compound  symmetry  case  theory  mean atomic volume [Å3/atom]
trigonal NbV₅  #164  -  BEEF-vdW  14
tetragonal TiZr₅N₆  #123  -  OFR2  12
orthorhombic RbHS (rubidium bisulfide)  #63  (001) in-plane biaxial strain of -2%  DFT-PBEsol  24
rhombohedral ordered Ba₀.₅Ca₀.₅Se  #166  -  SevenNet-l3i5 (machine-learned potential)  32